Calculated properties

MoPt2Au (space group P4/mmm) by AM05 (remark: doubtful: it includes the strain energy of another functional's geometry) => energy of formation -0.2 eV per atom
LiH3O2 (space group C2/m) by RPA@r2SCAN => energy of formation -1.4 eV per atom [experimental value: formation enthalpy = -788.01 kJ/mol (298.15 K)]
VMo2S5Se (space group P3m1) by vdW-DF2 => energy of formation -0.9 eV per atom
TaSi3CGe3 (space group R3m) by MACE-MPA-0 (machine-learned potential) => energy of formation 0.2 eV per atom
SrCa2PbTe4 (space group P2/m) by r2SCAN-L => energy of formation -1.5 eV per atom
AgTi5 (space group P-6m2) by DFT (r2SCAN) => energy of formation 0.1 eV per atom
Cd3Zn2STe4 (space group Imm2) by DFT-PBEsol => energy of formation -0.4 eV per atom
Li2Sr2PAs (space group P-6m2) by PET-OMat-S (machine-learned potential) => energy of formation -1.0 eV per atom